First-principles data

MeCHO adsorbed on Mo(110), with half a layer of O in threefold hollows (2×1), coverage 0.89 per nm², intact | r2SCAN+rVV10 | Q$_{Bader}$(adsorbate), net -0.71 e | ΔΦ -0.27 eV
fluorinated α-Al2O3(0001), with 15.3 F per nm², reaction Al* + F* + CH3COOH(g) → Al(CH3COO)* + HF(g) at a top Al atom (originally bonded to 3 O and 3 F), 1.37 nm² cell | ωB97M-V//r2SCAN+rVV10 (remark: not checked against measurements) | reaction energy ΔE for taking up the ligand 0.58 eV
cubic yttria (Ia$\bar{3}$, No. 206), F$_\text{O}$-H$_\text{i}$ pair, charge 0, atom: O with 4 Y at 2.19 to 2.35 Å, 4.6 Å from the defect | r2SCAN meta-GGA | O Bader charge q (ground state) -1.46 e | O Bader charge variation ΔQ with respect to the perfect lattice 0.01 e
an O vacancy in a stack of monoclinic HfO2(010) between TiN(001) electrodes with 3.7 more O per nm², 7.0 Å from the electrode's outer plane at interface 2, in the monoclinic HfO2, at a site bonded to 4 Hf, 9.4×10¹³ per cm² | r2SCAN meta-GGA (remark: one site in one model; the defect moves or rebonds away from this site; includes another atom's leaving its site; only metastable here; the charge is unsure) | defect charge state with E$_{F}$ aligned to the electrode Fermi level 2 e
TiN(100) (clean surface), reaction [C6H6N]* + MoOF4 → F* + [C6H6N]MoOF3* at a full inhibitor layer of aniline (bound by aniline → C6H6N* + ½ H2; 4.5 per nm²), 1.78 nm² cell | r2SCAN+rVV10 (remark: not checked against measurements; from a constrained structure, not a true saddle; the top may be a constrained point on the way into the layer) | transition-state energy relative to the separated reactants 0.52 eV
reaction CH$_{2}$C(CH$_{2}$)O* + O* → CH$_{2}$C(CH)O* + OH* on the Cu(111) surface | harmonic transition-state theory on rev-vdW-DF2 (remark: this method missed its lab check on barriers) | log10 of the forward reaction rate per site in s⁻¹ at unit coverages and 200 °C 1.4 | log10 of the forward reaction rate per site in s⁻¹ at unit coverages and 300 °C 3.4 | log10 of the forward reaction rate per site in s⁻¹ at unit coverages and 400 °C 4.8 | common logarithm of the rate constant of the back reaction in s⁻¹ per site, at 300 °C and unit coverages 7.2
Ni$_{2}$Si (dinickel silicide) (Pnma, No. 62), point defect Si$_\text{i}$ | RPBE (remark: the same calculation in r2SCAN missed its lab check on diffusion in compounds; its lowest form is Si on Ni's site plus Ni interstitial) | activation energy for migration along [100] 0.80 eV | E$_{a}$ for diffusion ∥ a, including the formation energy, stoichiometric material at 300 °C 4.63 eV | a-direction migration barrier E$_{m}$ (reference: lowest metastable intermediate on the path) 0.37 eV | b-axis migration barrier 0.69 eV | total diffusion barrier along the b axis including defect formation, at stoichiometry and 300 °C 4.52 eV | energy of the saddle point for b-axis diffusion above the unreconstructed defect configuration 0.26 eV
perovskite-phase SrHfO$_{3}$, (001) film at +2% biaxial strain, space group Pnma, pseudocubic axes a ≤ b, single domain at 0 K and fixed strain | r2SCAN+rVV10 with its own Born charges and ε∞ (remark: not checked against measurements) | static relative permittivity along the a axis 37.3 | static relative permittivity along the b axis 37.3 | c-axis static dielectric constant 25.0
clean β-Ga$_{2}$O$_{3}$(010) surface, top Ga atom (originally bonded to 3 O) carrying 3 CH3COO (the surface has 3 H on its O atoms), 1.37 nm² cell | r2SCAN+rVV10 (remark: a state may be metastable; the surface is metastable, as it has a lower form) | q$_{Bader}$(Ga) 2.02 e | total Bader charge on the ligands -2.05 e | Δz(Ga), outward positive 1.80 Å | shortest bond distance from the Ga atom to the surface 1.88 Å | number of surface atoms still bonded to the Ga atom 2
CoAl (Pm-3m), free-standing 2.4 nm thick (110) film, 12 atomic layers, 300 K, current along [001] | GGA-PBEsol (remark: not checked against measurements) | ballistic-limit G/W 16.7 G₀/nm | ballistic conductance per unit cross-sectional area 0.539 ×10¹⁵ S/m² | ballistic G/A as a fraction of the bulk value 1.11 | conductivity relative to bulk at the same constant relaxation time 0.863
the gas-phase dissociative ionization e⁻ + AgCl(PH3) → Ag(PH3)⁺ + Cl + 2 e⁻ | B2GP-PLYP-D3(BJ)//ωB97X-D3(BJ) (remark: not checked against measurements) | thermochemical onset at 0 K 10.09 eV
gas-phase reaction IrCp(CO)(NCMe) → IrCp(CO) + MeCN, NCMe: acetonitrile | a collision-limit estimate on PBE0-D3(BJ) (remark: not checked against measurements; a ground state's spin is unsure) | upper-bound log10 k(p→∞) at 200 °C, with k in s⁻¹ 0.1 | upper-bound log10 k(p→∞) at 300 °C, with k in s⁻¹ 3.2 | upper-bound log10 k(p→∞) at 400 °C, with k in s⁻¹ 5.4